Calculated properties

According to r2SCAN with semicore states, a Zn atom (bonded to 4 O at 1.88 to 2.03 Å) in amorphous InGaZnO4 of low density (5.53 g/cm³) (defect-free, quenched sample 2) (remark: such values missed their lab check; a learned potential made the glass) has an electric quadrupole interaction constant C_Q(⁶⁷Zn) of -24.8 MHz.